Calculated properties

| Compound | Symmetry | Case | Method | Result |
|---|---|---|---|---|
| hexagonal CdTe | - | uniaxially strained by +1% along [0001] | DFT-LDA | lowest optical phonon at the zone centre (negative if imaginary) 27.62 cm⁻¹ |
| Zr2MoIn | P4/mmm, No. 123 | - | GGA-PBEsol | lowest optical phonon at the zone centre (negative if imaginary) 121.1 cm⁻¹; resistivity from phonons at 300 K (in the basal plane) 29.86 μΩ cm; resistivity from phonons at 300 K (along c) 47.47 μΩ cm; electron-phonon coupling constant λ 0.542; electrons' mean free path at 300 K 5.200 nm |
| Cs2RbAsF6 | Fm-3m, No. 225 | - | GGA-PBEsol | lowest optical phonon at the zone centre (negative if imaginary) -55.09 cm⁻¹ |
| FeIr2Rh | I-4m2, No. 119 | pressurized to 4 GPa | GGA-PBEsol | lowest optical phonon at the zone centre (negative if imaginary) 143.1 cm⁻¹ |